Simulation summary

[HISS+SOC] Pd₂Au₆Al, slab cut parallel to the (100) plane, about 14 Å thick (on the ordered crystal's own axes): calculated bandgap energy = 0.00 eV
[DFT-HSE06] CsRbNa₂Se₂ in P4mm: volume per atom = 32.7 Å³/atom
[DFT-PBEsol] SrPtGe in P2₁3: volume per atom = 23.8 Å³/atom
[PET-OMat-S (machine-learned potential)] OsBiSe(100) surface in P2₁/c, 12.0 Å film: surface formation energy = 0.88 J m-2